First-principles data

PBE predicts that LiCaNi3Ga [#186] has an E<sub>f</sub> of -0.3 eV/atom. r2SCAN+D4 gives N<sub>2</sub>S<sub>5</sub>O<sub>3</sub> [P1, #1] (NSP calculation) an E<sub>f</sub> of -0.2 eV/atom.